PET-OMat-S (machine-learned potential) gives Mg2Pd3Sn (#164) a Hill-averaged shear modulus GH of 30.55 GPa, a polycrystalline Young's modulus (Hill) of 83.36 GPa, a C11 of 161.6 GPa, a C12 of 75.45 GPa, a C13 of 66.94 GPa and a C33 of 180.0 GPa. PET-OMAD-S (machine-learned potential) predicts that Al4N3P (#215) has a Hill-averaged shear modulus GH of 72.46 GPa, a polycrystalline Young's modulus (Hill) of 188.5 GPa, a C11 of 217.6 GPa, a C12 of 127.6 GPa, a C44 of 99.72 GPa and a Poisson's ratio (Voigt–Reuss–Hill average) of 0.301.